First-principles data

crystal	system	method	remark	G_rel of the reactant complex (RC) at 25 °C, with the infinitely separated reactants set to zero [kJ mol⁻¹]	Gibbs free energy of the first transition state (Si-O bond formation) relative to the separated reactants at 25 °C [kJ mol⁻¹]	G_rel of the 1st intermediate (adduct, T = 25 °C, referenced to separated reactants) [kJ mol⁻¹]	ΔG(IM2) relative to isolated reactants (adduct, T = 25 °C) [kJ mol⁻¹]	Gibbs free energy of TS3 (2 H transfers) relative to the separated reactants at 25 °C [kJ mol⁻¹]	Gibbs free energy change for forming the third intermediate (adduct) from the isolated reactants at 25 °C [kJ mol⁻¹]
aqueous acidic Si–N hydrolysis in a silicon nitride cluster model (ring SiF2NH(SiH2NH)2, site SiF2-NH, acid H3O⁺)	3 added explicit waters, c(etchant) = 1 mol/L, along the associative path	ωB97M-V/C-PCM//B3LYP-D4	this method missed its lab check	44.0	51.0	44.2	52.4	61.2	28.2